Computed values

formula & space group & system & functional & remark & result \\
\hline
HfSnS2Se2 & - & sheet, strained +3% along both in-plane axes & GGA-PBE & - & work function 6.1 eV \\
NbCrN2 & Pmm2 & +2.4% uniaxial deformation along [001] & r²SCAN & - & electronic density of states near the Fermi level (within about 0.2 eV) 0.481 states/eV per atom; mean Fermi velocity ⟨v_F⟩ 2.593 10⁵ m/s \\
CdSn3Cu2O6 & P4mm & - & LDA & doubtful: it includes the strain energy of another functional's geometry & formation energy per atom -1.1 eV/atom \\
ordered NbAs0.25P0.75 & C2 & - & PET-OMat-S (machine-learned potential) & - & lowest Γ-point phonon frequency excluding acoustic modes (imaginary reported as negative) 144.2 cm-1 \\
cesium thallium trichloride & Fm-3m & -1% uniaxial deformation along [111] & GGA-PBE & - & volume 36 Å³ per atom \\
B1 sodium fluoride & - & +2% [110] uniaxial strain, lateral dimensions fixed & LDA & - & strain energy 1.484 meV/atom; applied uniaxial stress (σ > 0 for tension) 2.049 GPa \\
Sc6InN7 & R-3m & (0001)-plane biaxial strain: +3% & GGA-PBEsol & - & relative change in the (0001) interplanar spacing -1.444 % \\
ordered In0.5Ga0.5AlO3 & R3 & -2% uniaxial deformation along [0001] & r²SCAN & - & lattice parameter a 5.042 Å; unit cell dimension c 13.14 Å; D_calc 5.759 g/cm3; ⟨d_NN⟩ 1.913 Å; shortest center-to-vertex distance in the O coordination polyhedron 1.880 Å; maximum first-shell bond length around oxygen 2.264 Å \\